| Formula | Symmetry | Functional | Bulk modulus [GPa] | experiment |
|---|---|---|---|---|
| CaF2 | P42/mnm | PBE0 | 68 | CaF2 (fluorite, Fm-3m): bulk modulus = 81 GPa |
| ordered In0.8Ga0.2P | I-4m2 | SevenNet-0 (machine-learned potential) | 58 | - |
| Y2SnS | I41/amd | r²SCAN | 69 | - |
| ScMnSi | Pnma | MACE-MPA-0 (machine-learned potential) | 88 | - |
| Ni2AuCu | P4mm | GGA-PBEsol | 192 | - |
| MnIr3Al2 | P-3m1 | MACE-MPA-0 (machine-learned potential) | 255 | - |
| Y2TaNbSe8 | C2 | MACE-MPA-0 (machine-learned potential) | 49 | - |
| SrNi2In2 | C2/m | GGA-PBEsol | 64 | - |